Calculated properties

gaseous Sn(NHMe)4 (name: tetrakis(methylamido)tin) was studied in G0W0@ωB97X-D3(BJ)//ωB97X-D3(BJ), where its ionization energy of occupied level 1, counted from the highest, degenerate levels grouped equals 8.5 eV.
gaseous Cu(NH2)(acac) (name: (acetylacetonato)(amido)copper) was studied in G0W0@ωB97X-D3(BJ)//ωB97X-D3(BJ) (remark: not checked against measurements), where its ionization energy of occupied level 1, counted from the highest, degenerate levels grouped equals 8.7 eV, its ionization energy of occupied level 2, counted from the highest, degenerate levels grouped equals 8.8 eV, its ionization energy of occupied level 3, counted from the highest, degenerate levels grouped equals 8.8 eV, its ionization energy of occupied level 4, counted from the highest, degenerate levels grouped equals 10.0 eV, its ionization energy of occupied level 5, counted from the highest, degenerate levels grouped equals 10.0 eV and its ionization energy of occupied level 6, counted from the highest, degenerate levels grouped equals 10.3 eV.
Within G0W0@ωB97X-D3(BJ)//ωB97X-D3(BJ), gaseous NbCl4(NEtMe) (name: tetrachloro(ethylmethylamido)niobium) (remark: not checked against measurements) is found to have an ionization energy of occupied level 1, counted from the highest, degenerate levels grouped of 10.0 eV, an ionization energy of occupied level 2, counted from the highest, degenerate levels grouped of 10.5 eV, an ionization energy of occupied level 3, counted from the highest, degenerate levels grouped of 11.0 eV, an ionization energy of occupied level 4, counted from the highest, degenerate levels grouped of 11.9 eV, an ionization energy of occupied level 5, counted from the highest, degenerate levels grouped of 11.9 eV and an ionization energy of occupied level 6, counted from the highest, degenerate levels grouped of 12.9 eV.
gaseous Zn(NMe2)2 (name: bis(dimethylamido)zinc) was studied in G0W0@ωB97X-D3(BJ)//ωB97X-D3(BJ), where its ionization energy of occupied level 1, counted from the highest, degenerate levels grouped equals 7.9 eV.
Within G0W0@ωB97X-D3(BJ)//ωB97X-D3(BJ), gaseous FeCpCl (name: chloro(cyclopentadienyl)iron) (remark: not checked against measurements) is found to have an ionization energy of occupied level 1, counted from the highest, degenerate levels grouped of 8.7 eV, an ionization energy of occupied level 2, counted from the highest, degenerate levels grouped of 8.7 eV, an ionization energy of occupied level 3, counted from the highest, degenerate levels grouped of 9.7 eV, an ionization energy of occupied level 4, counted from the highest, degenerate levels grouped of 10.9 eV, an ionization energy of occupied level 5, counted from the highest, degenerate levels grouped of 11.2 eV and an ionization energy of occupied level 6, counted from the highest, degenerate levels grouped of 11.4 eV.
Within G0W0@ωB97X-D3(BJ)//ωB97X-D3(BJ), gaseous PH(NEtMe)2 (name: bis(ethylmethylamino)phosphine) is found to have an ionization energy of occupied level 1, counted from the highest, degenerate levels grouped of 8.2 eV, an ionization energy of occupied level 2, counted from the highest, degenerate levels grouped of 8.8 eV, an ionization energy of occupied level 3, counted from the highest, degenerate levels grouped of 9.4 eV, an ionization energy of occupied level 4, counted from the highest, degenerate levels grouped of 12.2 eV, an ionization energy of occupied level 5, counted from the highest, degenerate levels grouped of 12.6 eV and an ionization energy of occupied level 6, counted from the highest, degenerate levels grouped of 13.2 eV.
gaseous AlCl2(OiPr) (name: dichloro(isopropoxo)aluminium) was studied in G0W0@ωB97X-D3(BJ)//ωB97X-D3(BJ), where its ionization energy of occupied level 1, counted from the highest, degenerate levels grouped equals 11.1 eV.
gaseous Sn(O2CH) (name: (formato)tin) was studied in G0W0@ωB97X-D3(BJ)//ωB97X-D3(BJ) (remark: not checked against measurements), where its ionization energy of occupied level 1, counted from the highest, degenerate levels grouped equals 7.0 eV, its ionization energy of occupied level 2, counted from the highest, degenerate levels grouped equals 10.5 eV, its ionization energy of occupied level 3, counted from the highest, degenerate levels grouped equals 11.0 eV, its ionization energy of occupied level 4, counted from the highest, degenerate levels grouped equals 11.8 eV, its ionization energy of occupied level 5, counted from the highest, degenerate levels grouped equals 14.4 eV and its ionization energy of occupied level 6, counted from the highest, degenerate levels grouped equals 14.9 eV.